Simulation summary

compound; space group; system; method; remark; result
CaRh₆As₄; #187; Ge_{As} (9-fold site), 1 in 12; PBEsol; -; substitution energy E_sub -0.35 eV
GeRhTe3; R-3; sheet, 1 layer; rMS-RPBEl; -; conduction band minimum below the vacuum level 4.09 eV
Rb₂PuCl₆; #164; (101̄0) surface plane, 18.8 Å film; r2SCAN; -; highest spin moment of any atom 4.099 μB
ordered Ta₀.₂₅Nb₀.₇₅Ru; #123; -; r2SCAN+SOC; doubtful: it includes the strain energy of another functional's geometry; heat of formation -0.29 eV atom⁻¹